Computed values

At the DFT-r2SCAN level, the (010) facet of monoclinic Sc5TiN6 (C2/m, monoclinic) (outermost layer Sc2N2, subsurface ScTiN2) shows a surface energy per unit area of 2.79 J m⁻².

According to r2SCAN+rVV10, the (1-11) facet of triclinic C18H20Cu2I2N2O4S2 (P-1, triclinic) (outermost layer a half layer of H2I2, subsurface H) has a surface energy per unit area of 0.15 J m⁻².

At the DFT-r2SCAN level, the (110) surface of Pb (Fm-3m) (ending in half a plane of Pb over Pb) shows a surface energy per unit area of 0.35 J m⁻². Experiment gives Pb (Fm-3m) a mean surface energy of 0.61 J/m².

At the DFT-r2SCAN level, the (011) facet of zinc orthosilicate-III (Pnma, orthorhombic) (outermost layer O, subsurface Zn, O and ZnO) shows a surface energy per unit area of 0.88 J m⁻².

At the DFT-r2SCAN level, the (001) facet of tetragonal TaMoN (P4/nmm, tetragonal) (outermost layer N, subsurface Ta) shows a surface energy per unit area of 1.43 J m⁻².

At the DFT-r2SCAN level, the (100) facet of monoclinic trititanium pentaoxide (C2/m, monoclinic) (outermost layer 2 O, subsurface 2 Ti) shows a surface energy per unit area of 1.05 J m⁻².

At the DFT-r2SCAN level, the (100) surface of Fe2VGa (Fm-3m) (ending in half a plane of Fe over VGa) shows a surface energy per unit area of 2.46 J m⁻².

At the DFT-r2SCAN level, the (100) facet of α-tin(II) tungstate (outermost layer 2 O, subsurface 2 O and W) shows a surface energy per unit area of 0.40 J m⁻².

At the DFT-r2SCAN level, the (101) facet of cupric molybdate-III (outermost layer O, subsurface O) shows a surface energy per unit area of 0.56 J m⁻².

According to DFT-r2SCAN, the (110) facet of monoclinic BaPt4As6 (C2/c, monoclinic) (outermost layer a half layer of Pt, subsurface Pt) has a surface energy per unit area of 1.37 J m⁻².

According to DFT-r2SCAN, the (110) facet of rock-salt scandium monophosphide (Fm-3m, cubic) (outermost layer ScP, subsurface ScP) has a surface energy per unit area of 1.68 J m⁻².

At the DFT-r2SCAN level, the (010) surface of Ca2SiO3(OH)2 (Pbca) (ending in CaO2 over CaO) shows a surface energy per unit area of 0.95 J m⁻².

According to DFT-r2SCAN, the (111) facet of cubic Fe3Ir (Fm-3m, cubic) (outermost layer a half layer of Fe, subsurface Fe and Ir) has a surface energy per unit area of 2.55 J m⁻².

According to r2SCAN+rVV10, the (010) facet of orthorhombic Hg3CdSe4 (Pmn2_1, orthorhombic) (outermost layer HgCdSe2, subsurface Hg2Se2) has a surface energy per unit area of 0.33 J m⁻².

At the DFT-r2SCAN level, the (010) facet of triclinic HfTi3O8 (P-1, triclinic) (outermost layer O, subsurface O, O, O and Hf) shows a surface energy per unit area of 1.01 J m⁻².

According to r2SCAN+rVV10, the (100) facet of monoclinic La6SiP2Se3 (C2/m, monoclinic) (outermost layer La2PSe, subsurface La2SiSe) has a surface energy per unit area of 0.79 J m⁻².